Computed values

Cd4 In1 Li8 Sb1 Sn2 Te16 in Pm by r2SCAN -> K0 25 GPa
Ag8Cd3InCmSn3Te12S4 in Pm by r2SCAN+rVV10 -> K0 42 GPa
Ba1 La2 Ni1 O5 in I4/mcm by r2SCAN -> K0 120 GPa
H2 O8 Sr1 Te2 in P21/c by r2SCAN -> K0 60 GPa
Co1 Ni1 Si1 in Pnma by r2SCAN -> K0 227 GPa
Mn2 O6 Sc1 Ta1 in P1 by r2SCAN+U -> K0 139 GPa
B3 O6 Ti1 in P63cm by r2SCAN -> K0 41 GPa
I1 N1 Sc2 in P63/mmc by r2SCAN -> K0 90 GPa
Cu2 Mg9 Te24 Zn14 in Pm by r2SCAN -> K0 45 GPa
Al1 Ni1 Sc1 in Cmcm by r2SCAN -> K0 122 GPa
Ba4 Mg2 Mn1 Mo2 O18 Sr2 Ti1 in Immm by r2SCAN+U -> K0 145 GPa
Cd1 Cu2 Zr1 in Fm-3m by r2SCAN -> K0 127 GPa